Calculated properties

Task: estimate the transition-state theory on r²SCAN+rVV10 result for one He atom in vitreous SiO2 (closest guest–host pair He···O at 2.47 Å, in one cell's bottleneck, bounded by a ring of 6 Si plus 6 O and centred 2.31 Å from the nearest atom of the glass without the guest) (remark: not checked against measurements; a learned potential made the glass; uncertain by an order of magnitude or more).
Answer: base-10 logarithm of the gas permeability of that cell in mol/(m·s·Pa) at 25 °C in the dilute limit -16.0, base-10 logarithm of the gas permeability of that cell in mol/(m·s·Pa) at 200 °C in the dilute limit -15.0, base-10 logarithm of the gas permeability of that cell in mol/(m·s·Pa) at 400 °C in the dilute limit -14.4 and base-10 logarithm of the gas permeability of that cell in mol/(m·s·Pa) at 900 °C in the dilute limit -13.8